Computed values

The point defect Bi_Zn (site 2 of 3) in ordered BeCd0.25Zn0.75Te2 (P3m1, no. 156) (16.7% Bi) was studied in r2SCAN meta-GGA (remark: doubtful), where its net μ_spin per cell equals 0.256 Bohr magnetons and its highest spin magnetic moment among all atomic sites equals 0.066 Bohr magnetons.
The point defect Hf_Sr in SrAgCu2Sb2 (P-3m1, no. 164) (1 in 4) was studied in r2SCAN meta-GGA, where its density of states N(E) averaged over approximately E_F ± 0.4 eV equals 0.286 states/eV per atom.
Within WC, TiNi4Cu (F-43m, no. 216) is found to have a density of states N(E) averaged over approximately E_F ± 0.4 eV of 0.744 states/eV per atom.
The point defect Ti_Hf[0] in Hf2TiV2Se10 (P-3m1, no. 164) (45-atom cell) was studied in rVV10, where its density of states N(E) averaged over approximately E_F ± 0.4 eV equals 0.518 states/eV per atom, its spin polarization P close to the Fermi level equals 53.06 %, its net μ_spin per cell equals 6.643 Bohr magnetons and its highest spin magnetic moment among all atomic sites equals 1.291 Bohr magnetons.